- ZnF2(110), reaction Zn(C2H5)2* → Zn vacancy + Zn(C2H5)2(g) at a top Zn atom (originally bonded to 5 F), 1.65 nm² cell: ωB97M-V//r²SCAN+rVV10 (remark: not checked against measurements; a state may be metastable) desorption energy of the volatile etch product 0.69 eV
- gas-phase DEA channel AuCl(PH$_3$) + e⁻ → AuCl⁻ + PH$_3$: ωB97M-V//ωB97X-D3(BJ) (remark: not checked against measurements) thermochemical threshold E$_{th}$(0 K) 0.24 eV
- a free-standing (112) film of 3 cation layers cut from tetragonal (P42/nmc) HfO2, indexed on a 3.6 × 3.6 × 5.2 Å cell, bare, held to its symmetry: one-shot HSE06 on r²SCAN+rVV10 orbitals and geometries (remark: not checked against measurements; keeps its phase only while its symmetry is held) surface energy (mean of both faces) 1.82 J/m2, E − E(bulk monoclinic P21/c) 1536.5 meV per cation
- wurtzite GaN with 8.33% Fe on the cation sublattice, no applied stress, one SQS realization with cell contents Ga$_{44}$Fe$_4$N$_{48}$: DFT-r2SCAN (remark: not checked against measurements) a-axis length 3.188 angstrom, cell parameter c 5.188 angstrom
- gas-phase reaction SiFI3 → SiFI2 + I: a collision-limit estimate on PBE0-D3(BJ) with Lindemann falloff (remark: not checked against measurements) lg(k$_{upper}$ / s⁻¹) at 300 °C, 100 Pa of N$_2$ -10.2
- 4H-carborundum (space group P6$_3$mc), oxygen in an interstitial position adjacent to nitrogen in an interstitial position, 4H polytype, charge -1, on the C site with 4 Si at 1.88 to 1.90 Å, atom: C with 1 N at 1.42 Å, 1 O at 1.44 Å and 2 Si at 1.83 Å, 1.4 Å from the defect: DFT-r2SCAN C Bader charge q (ground state) -0.45 e, shift in the QTAIM atomic charge of C from its value in the defect-free crystal 2.28 e
- amorphous In-Ga-Zn-O (In:Ga:Zn = 2:1:1), H atom (of a hydroxyl; nearest O at 0.978 and 2.18 Å; its O has Zn at 2.06 Å (which has 4 O), In at 2.23 Å (5 O), In at 2.42 Å (6 O)) at interstitial H (charge +1; as a hydroxyl; nearest metals Zn at 2.5 Å, In at 2.7 Å, In at 2.8 Å, In at 3.2 Å and In at 3.2 Å): DFT-r2SCAN (remark: such values missed their lab check, which had only other elements; a learned potential made the glass) ²H quadrupole coupling constant C_Q 0.259 MHz, η (EFG) 0.04
- bare α-Al2O3(0001), ordered monolayer of the thiol C6HF5S (R-SH → RS* + H*, R = pentafluorophenyl, H* on a surface anion), 2.56 molecules per nm², 1 per cell: rev-vdW-DF2 (remark: not checked against measurements) monolayer formation energy per molecule from the uncoated substrate and the vapor (negative values favorable) -1.99 eV, reaction energy per unit area relative to the uncoated surface and gas-phase molecules (negative = favorable) -5.1 eV/nm²
- monoclinic ZrO2 (space group P21/c), Cr on Zr's site, net spin 3 μB at charge -1 and 4 μB at charge -2: HISS (remark: the host also self-traps holes; such values missed their lab check) vertical luminescence energy for valence-band hole capture, initial defect charge -2 2.61 eV
- amorphous In-Ga-Zn oxide (In:Ga:Zn = 3:1:1), O atom (neighbours In at 2.11 Å (which has 5 O), In at 2.13 Å (6 O), In at 2.26 Å (7 O), In at 2.31 Å (6 O); 2.81 Å from the defect) at an O vacancy (charge +1; the missing O was bonded to 3 In; nearest metals In at 2.0 Å, In at 2.1 Å, In at 2.3 Å, In at 3.3 Å and Ga at 3.6 Å): HSE06 on r²SCAN geometries (remark: a learned potential made the glass; it may ionize in a larger cell; this form is never the stable one in HSE06) spin-up minus spin-down s-electron count in the atomic PAW sphere 0.004 electrons, atomic p spin population (PAW sphere) 0.024 electrons
- H_i near the interfaces of ZrO$_2$ with a SiO$_2$ interlayer on Si(001), depth 6.5 Å in Si at interface 1 (top (001) Si face against SiO$_2$), bonded to 2 Si in charge state +1 and to 1 Si in charge state -1: HISS (remark: one site in one model; its depth differs with its charge; the same calculation in HSE06 missed its lab check) +1/-1 trap level above the silicon valence band edge 1.07 eV
- PtAl (space group P213), free-standing 1.71 nm thick (100) film, 14 atomic layers, both faces Al/Pt-terminated and cut 0.92 Å above the next Al/Pt layer, 300 K, current along the less conductive in-plane <100> axis, by projection on atomic spheres: DFT-r2SCAN ballistic conductance projected onto layer 13 from the top (Al + Pt), normalized to the total 12.4 %, ballistic conductance projected onto layer 14 from the top (Al + Pt), normalized to the total 11.6 %
- amorphous In$_2$O$_3$, In atom (bonded to 5 O; to 6 O without the defect; 2.41 Å from the defect) at an O vacancy (charge +2; the missing O was bonded to 4 In; nearest metals In at 2.2 Å, In at 2.4 Å, In at 2.4 Å, In at 2.7 Å and In at 4.0 Å): DFT-r2SCAN (remark: not checked against measurements; a learned potential made the glass; without the cell's charged background, about 0.2 eV higher per unit of positive charge; with the core hole its sign may differ) In 1s BE shift (initial state only) vs. mean In BE of the defect-free film 0.19 eV, initial-state In 1s core-level binding energy shift relative to the same atom in the defect-free structure 0.07 eV
- H/Ge(100)-(2×1) with H-Ge-Ge-H dimers, etch step (*Ge)GeF3 + HF(g) + HF(g) → *GeH + GeF4(g) + HF(g) (HF breaking the last Ge-Ge back bond, with a second HF as the proton's relay; once the site has reacted with 2 HF), simulation box with 1.28 nm² in-plane area: r²SCAN+rVV10 (remark: other bonds change too; the saddle covers only part of the step) lower limit of the transition-state imaginary vibrational frequency 722 1/cm
- amorphous Si$_3$N$_4$ with 4.3 NH$_2$ and 4.3 NH per 100 Å² of surface, reaction N-H* + Ru(EtCp)2 → N-Ru(EtCp)* + EtCpH (Ru(EtCp)2 = bis(ethylcyclopentadienyl)ruthenium) at a full inhibitor layer of methanesulfonic acid (bound by MeSO3H + NH2* → CH3SO3* + NH3; 3.4 per nm²), less one molecule per cell,, 1.16 nm² of surface per supercell: r²SCAN+rVV10 (remark: not checked against measurements; its edge-sharing tetrahedra may be unusually reactive; one patch of a glass that a learned potential made; the slab has a lower form) ΔE$_{rxn}$ (separated reactants → adsorbed products) 1.17 eV
- wolfram (W) (space group Im$\bar{3}$m), coherent twin interface on the (112) plane: RPBE on r²SCAN geometries (remark: not checked against measurements) fault energy per unit area 704 mJ/m²